First-principles data

Calculations on YLu₃As₂SbBi (Pm, No. 6) with BEEF-vdW (remark: doubtful: it includes the strain energy of another functional's geometry) yield an energy of mixing from Lu4As2SbBi and Y4As2SbBi in the P2/m structure of 0.406 meV/atom.